PBEsol ΔSCF on r²SCAN+rVV10 geometries run on clean GaAs(110) slab, C atom (bonded to 2 H, O and C; one of 4 alike) of intact adsorbed Si(OEt)4, coverage 0.74 per nm² (remark: not checked against measurements; less sure, as electrons probably drifted into a level that the hole pulls down) finished: core-level C 1s binding-energy shift (relative to C bonded to 2 H, O and C in gaseous Si(OEt)4) = -0.43 eV
GGA-PBEsol run on Zr diffusion along the coincidence interface of Cu(111) with Ru(0001), matched at 13:12 surface cells, rotated by 16.1°, Ru strained by -2.7% and -2.7% (remark: the same calculation in r2SCAN missed its lab check; an idealized interface) finished: migration barrier of the pair of substitutional Zr and a vacancy on Cu sites (along [-101]) = 1.10 eV, migration barrier of the pair of substitutional Zr and a vacancy on Cu sites (along [1-21]) = 1.10 eV
PBEsol ΔSCF on r²SCAN+rVV10 geometries run on hydroxylated anatase TiO2(001) at a terminal OH coverage of 4.7 nm⁻², O atom (bonded to H and O; donating an H bond to O) of intact adsorbed H2O2, coverage 0.78 per nm² (remark: the real surface's full reconstruction is left out; less sure, as electrons probably drifted into a level that the hole pulls down) finished: core-level O 1s binding energy (from the vacuum level of the adsorbate-free surface, calibrated to one measured line) = 539.23 eV, core-level O 1s binding-energy shift (relative to the substrate's own line) = 3.54 eV
PBEsol ΔSCF on r²SCAN+rVV10 geometries run on α-cristobalite SiO2(101) with 4.9 single silanols per nm², surface O atom (bonded to Si, and to Sb of the adsorbate; 0.3 Å below the adsorbate-free surface's top heavy atom) beside the adsorbed product of the step O-SbCl2* + H2S → O-SbCl(SH)* + HCl (earlier: SbCl3 binds at O-H and loses Cl as HCl), coverage 0.61 per nm² (remark: its lab check passed, but had no case like this; the product may have lower forms; less sure, as electrons probably drifted into a level that the hole pulls down) finished: core-level O 1s binding energy (from the vacuum level of the adsorbate-free surface, calibrated to one measured line) = 537.06 eV, core-level O 1s binding-energy shift (relative to the substrate's own line) = -0.88 eV
HSE06-D3(BJ)//r²SCAN+rVV10 run on otherwise clean Si(001)-2×1 with rebonded SB steps, reaction Cl* + H* → HCl(g) (recombinative desorption) at the two atoms of the upper terrace's last dimer (Ge-Cl and Ge-H), 4.73 nm² cell (remark: not checked against measurements; a structure isn't fully relaxed; the steps were kept buckled, though a level form with spins is lower in some methods) finished: reaction energy (to the separated products) = 1.89 eV, reaction energy (to the adsorbed products, before desorption) = 1.72 eV, desorption energy of the gaseous product = 0.17 eV
HSE run on gallium nitride, Li(Ga) defect, neutral, 2 unpaired electrons (remark: from a small supercell, whose images affect the defect strongly; rough, as its distortion may be an artifact of one k-point) finished: on-site force constant of Li (softest direction) = 2.4 eV/Å², on-site force constant of Li (intermediate direction) = 4.2 eV/Å², on-site force constant of Li (stiffest direction) = 6.8 eV/Å²
HSE06 on r²SCAN geometries run on amorphous In-Ga-Zn oxide (In:Ga:Zn = 10:1:1), H atom (neighbours In at 1.81 Å (which has 5 O); nearest O at 2.51 and 2.70 Å) at interstitial H (charge -1; as H on metal; nearest metals In at 1.8 Å, In at 2.6 Å, In at 2.9 Å, In at 3.0 Å and In at 3.1 Å) (remark: such values missed their lab check, which had only other elements; a learned potential made the glass; the structure isn't a minimum in HSE06; usually not the lowest form at this charge) finished: quadrupole coupling C_Q of ²H = 0.049 MHz, field-gradient asymmetry η = 0.03
r²SCAN-D4/SMD//B3LYP-D4 with 12 explicit outer waters run on Pt(OH)4(H2O)2(aq) + H⁺ + HSO4⁻ = Pt(SO4)(OH)2(H2O)3(aq) + H2O, ligand, in any protonation state: sulfate (remark: not checked against measurements, and ωB97M-V/SMD's mean absolute error on binding constants is 2.5 log units) finished: log10 of the equilibrium constant at 25 °C = 2.7
HSE run on hexagonal lanthanum oxide, (Sr(La) + Al(La)) complex, charge 0, spin 1/2, about C1 symmetry, nucleus: La with 7 O at 2.33 to 2.70 Å, 2.63 Å from the atom with the most spin (remark: a lower, rearranged state exists; the isotropic part lacks core polarization) finished: principal ¹³⁹La hyperfine value (smallest in size) = -17.1 MHz, principal ¹³⁹La hyperfine value (middle in size) = -17.2 MHz, principal ¹³⁹La hyperfine value (largest in size) = 63.8 MHz
LDA run on polar orthorhombic (Pca21) Hf0.25Zr0.75O2 with Al on 12.5% of the cation sites and compensating vacancies on 3.12% of the O sites, stress-free, one quasi-random Zr21Hf7Al4O62 cell, single domain, axis 1 the long one and 3 along the polarization as counted from fluorite (remark: not checked against measurements; a more distorted form of the stress-free polar phase is lower) finished: piezoelectric constant d31 = 1.0 pm/V, piezoelectric constant d32 = -2.1 pm/V, piezoelectric constant d15 = 1.9 pm/V, piezoelectric constant d24 = 9.0 pm/V
HSE run on InGaZnO4 (P2/m), Hf on In's site next to Zn on Ga's site, Ga and Zn ordered in rows, charge +1, spin 1/2, on the In site with 6 O at a mean 2.19 Å, about Cs symmetry, nucleus: O with 1 Ga at 1.95 Å and 3 In at 2.18 to 2.25 Å, 2.69 Å from the atom with the most spin finished: net p spin on the atom (in its PAW sphere) = 0.031 electrons
HSE run on 4H-silicon carbide, (P(Si) + P(C)) complex, on the hexagonal site of C and the quasi-cubic site of Si, net spin 0 μB at charge +2 and 1 μB at charge +1 (remark: one charge is never the lowest (negative U); the pair isn't bound at some charges; from an extrapolated curve; such barriers missed their lab check, and real ones can be far lower) finished: classical capture barrier from the configuration-coordinate curves (electron capture at charge +2) = 0.06 eV, Marcus capture barrier (electron capture at charge +2) = 0.00 eV, Marcus capture barrier (hole capture at charge +1) = 1.64 eV
r²SCAN-D4//ωB97X-D3(BJ) run on vapor-phase ligand metathesis of ZnH(C2H5) with SiH4 giving ZnH2 and SiH3CH2CH3 (remark: not checked against measurements) finished: activation enthalpy at 298 K (from separated reactants, singlet path) = 112.8 kJ/mol
HSE06 on r²SCAN geometries run on amorphous In-Ga-Zn oxide (In:Ga:Zn = 1:3:6), O atom (bonded to 1 In and 3 Zn; 3.81 Å from the defect) at interstitial H (charge -1; as a hydroxyl; nearest metals Zn at 2.6 Å, Zn at 2.6 Å, Zn at 2.6 Å, Ga at 2.7 Å and Zn at 2.7 Å) (remark: such values missed their lab check; a learned potential made the glass; metals trap two of the electrons, and in HSE06 such forms are almost never as stable as charge +1; includes a lasting rearrangement of the glass; the sign means little, as η is near 1) finished: quadrupole coupling C_Q of ¹⁷O = 1.46 MHz
r²SCAN run on wurtzite beryllium oxide (P63mc), Au(i) defect (remark: the guest may have taken a host atom's site) finished: distance from the Au atom to its nearest neighbour, Be (charge -1) = 2.05 Å
r²SCAN run on amorphous ternary oxide containing gallium and zinc in a mole ratio of 2 to 1, O atom (neighbours Ga at 1.84 Å (which has 3 O), Zn at 1.86 Å (3 O), Zn at 1.93 Å (4 O); 2.34 Å from the defect) at an O vacancy (charge 0; the missing O was bonded to 2 Ga and 1 Zn; nearest metals Ga at 1.5 Å, Ga at 1.6 Å, Zn at 2.4 Å, Zn at 3.1 Å and Ga at 3.2 Å) (remark: such values missed their lab check; a learned potential made the glass) finished: quadrupole coupling C_Q of ¹⁷O = 4.37 MHz, field-gradient asymmetry η = 0.51
rev-vdW-DF2 run on ZrI4 adsorbed on Al-terminated D023-ZrAl3(110) (remark: this method missed its lab check) finished: adsorption energy (negative if bound) = -2.77 eV, formation energy (against Zr(s), HI(g) and H2(g)) = -7.85 eV
r²SCAN ΔSCF run on amorphous ternary oxide containing gallium and zinc in a mole ratio of 5 to 1, O atom (neighbours Ga at 1.84 Å (which has 4 O), Zn at 2.04 Å (3 O), Zn at 2.06 Å (4 O), Zn at 2.10 Å (5 O); 2.65 Å from the defect) at an O vacancy (charge 0; the missing O was bonded to 1 Ga and 2 Zn; nearest metals Ga at 1.5 Å, Zn at 1.6 Å, Zn at 2.5 Å, Ga at 3.2 Å and Ga at 3.5 Å) (remark: not checked against measurements; a learned potential made the glass) finished: core-level O 1s binding-energy shift (relative to its element's mean in the defect-free film) = -0.09 eV
optB88-vdW on rev-vdW-DF2 geometries run on bare MgO(100), ordered monolayer of the amine C8H19N (R-NH2 → RNH2*, R = octyl), 3.25 molecules per nm², 2 per cell (remark: this kind of calculation missed its lab check; such changes were mostly too negative) finished: change in work function on coating (the step in the vacuum level, with no band bending) = -1.33 eV
rev-vdW-DF2 run on subsurface interstitial N under the Si/Ti-terminated TiSi(210) surface, axes b < c < a, 1.0 N atoms/nm², most stable site 2.15 to 4.3 Å deep finished: largest displacement of a host atom = 0.23 Å, strain energy of the host lattice = 0.61 eV
DD-PBE0 on HSE06 geometries run on monoclinic hafnium oxide, (Sc(Hf) + N(O)) complex, charge -1, spin 1/2, on the O site with 4 Hf at a mean 2.20 Å, about C1 symmetry, nucleus: Hf with 6 O at 2.08 to 2.24 Å and 1 N at 2.19 Å, 2.19 Å from the atom with the most spin (remark: this charge is never the stable one) finished: net spin on the atom (in its Voronoi cell) = -0.007 electrons
r²SCAN run on germanium (Fd-3m), As_Ge at the perfect screw dislocation, Burgers vector 1/2⟨110⟩, line along ⟨110⟩, core structure: glide set, reconstructed with a double period, one defect per 16.1 Å of line (remark: this method missed its lab check in Si; the clean core has a lower form, which was corrected for) finished: binding energy to the dislocation (positive if they attract, charge +1) = 0.14 eV
RPBE run on hcp Co (P63/mmc), W on Co's site next to a vacancy of Co, in the lowest form on its migration path (remark: this method missed its lab check) finished: relaxation volume = 1.2 Å³
HSE06 on r²SCAN geometries run on amorphous In-Zn oxide (In:Zn = 5:1), O atom (bonded to 4 In at 2.18 to 2.28 Å) (the higher in coupling of 2 such), defect-free, quenched sample 6 (remark: such values missed their lab check; a learned potential made the glass) finished: quadrupole coupling C_Q of ¹⁷O = 1.90 MHz
HISS run on H interstitial in amorphous In-Si-O (In:Si = 14:1), 152-atom sample no. 5, Fermi level at the conduction band minimum, against ½H2 (remark: a learned potential made the glass; the activation energy is too high, to judge by measurements on In-Ga-Zn oxides) finished: lowest formation energy plus long-range migration barrier (charge +1) = 0.02 eV
rev-vdW-DF2 run on surface reaction NH3_ads → NH2_ads + H_ads on Ir(111) with 7.8 × 10¹⁴ cm⁻² of preadsorbed Cl, 1.03 nm² cell (remark: not checked against measurements; the layer rearranges into a higher form than its reference, and a lower one may exist; the search may have missed a lower arrangement of the layer) finished: reaction energy (each species adsorbed separately) = 1.44 eV
ωB97M-V/SMD//B3LYP-D4 run on cleavage of the Si–N bond of the silicon nitride cluster model SiF3-NHSiH3 by H3PO4 in aqueous solution, 2 further explicit waters, etchant at 1 mol/L, associative path (remark: this method missed its lab check) finished: electronic energy of the reactant complex relative to the separated reactants = -24.8 kJ/mol, electronic energy of the first transition state relative to the separated reactants (Si-O forms) = -26.0 kJ/mol, electronic energy of the first intermediate relative to the separated reactants (adduct) = -50.9 kJ/mol, electronic energy of the second transition state relative to the separated reactants (H transfer) = -32.9 kJ/mol, electronic energy of the second intermediate relative to the separated reactants (adduct) = -76.4 kJ/mol, electronic energy of the product complex relative to the separated reactants = -113.5 kJ/mol
LAK on r²SCAN geometries run on amorphous In-Ga-Zn oxide (In:Ga:Zn = 5:1:6), In atom (bonded to 6 O; 3.68 Å from the defect) at interstitial H (charge -1; as a hydroxyl; nearest metals In at 2.7 Å, Zn at 2.7 Å, Ga at 2.8 Å, Zn at 2.8 Å and Zn at 3.3 Å) (remark: such values missed their lab check, which had only other elements; a learned potential made the glass; it may ionize in a larger cell; metals trap two of the electrons, and in HSE06 such forms are almost never as stable as charge +1; the sign means little, as η is near 1) finished: quadrupole coupling C_Q of ¹¹⁵In = -162 MHz
r²SCAN+rVV10 run on initially bare Cu2O(111), after replacing 2.4 O per nm² by 2 Cl each, 1.24 nm² cell (remark: a rebuilt layer, which a real surface needn't reach) finished: mean Bader charge before the modification (surface Cu bonded to 1 Cl of the added atoms) = 0.53 e, mean Bader charge after the modification (surface Cu bonded to 1 Cl of the added atoms) = 0.55 e, mean length of the intact back bonds to Cu, O before the modification (surface Cu bonded to 1 Cl of the added atoms) = 2.424 Å, mean length of the intact back bonds to Cu, O after the modification (surface Cu bonded to 1 Cl of the added atoms) = 2.535 Å
HSE run on β-gallium oxide, (Zn(Ga) + Cl(O)) complex, in its lowest form at each charge (remark: not checked against measurements) finished: lowest principal value of the elastic dipole (positive if it expands the crystal) (charge +2, Fermi level at the valence band top) = 6.6 eV, middle principal value of the elastic dipole (positive if it expands the crystal) (charge +2, Fermi level at the valence band top) = 18.5 eV, highest principal value of the elastic dipole (positive if it expands the crystal) (charge +2, Fermi level at the valence band top) = 20.9 eV
ωB97M-V/SMD//B3LYP-D4 run on oxidation of the Si–Ge bond in the SiGe cluster model SiH(GeH3)2-GeH3 by ClO⁻ in water, 3 further explicit waters, etchant at 1 mol/L, multistep oxidation (remark: this method missed its lab check) finished: Gibbs energy of the reactant complex relative to the separated reactants (25 °C) = 27.5 kJ/mol, Gibbs energy of the first transition state relative to the separated reactants (Si-O forms, 25 °C) = 46.8 kJ/mol, Gibbs energy of the intermediate relative to the separated reactants (adduct, 25 °C) = 44.5 kJ/mol, Gibbs energy of the second transition state relative to the separated reactants (Ge-O forms, Si-Ge breaks and O-Cl breaks, 25 °C) = 65.6 kJ/mol, Gibbs energy of the product complex relative to the separated reactants (25 °C) = -367.7 kJ/mol
r²SCAN-D4//ωB97X-D3(BJ) run on the gas-phase dissociative electron attachment e⁻ + CoCp(thf) → CoCp⁻ + THF, thf: tetrahydrofuran (remark: not checked against measurements; a structure keeps a stray imaginary mode) finished: thermochemical threshold energy at 0 K = 0.22 eV